optB88-vdW//rev-vdW-DF2 gives SiHCl(ads) → SiCl(ads) + H(ads) on the Mo(110) surface (remark: not checked against measurements) a ΔrE for separately adsorbed species of -0.47 eV.
r2SCAN+rVV10//rev-vdW-DF2 gives CCCC(ads) → 2 C2(ads) on Ru(101̄5) (remark: not checked against measurements) a ΔrE for separately adsorbed species of -1.32 eV.